Simulation summary

r2SCAN on r2SCAN+rVV10 geometries run on clean Mo(110) surface, surface Mo atom (bonded to H and 10 Mo, and to P of the adsorbate; level with the adsorbate-free surface's top heavy atom; one of 3 alike) beside reacted PH3 (split into P (on Mo) and 3 × H (on Mo)), coverage 0.89 per nm² (remark: other products may be lower) finished: Bader charge of Mo (ground state) = 0.28 e, Bader charge of Mo (with the core hole, counting its charge) = -0.20 e, range of the initial-state Mo 3d5/2 shifts over the like atoms (highest less lowest) = 0.06 eV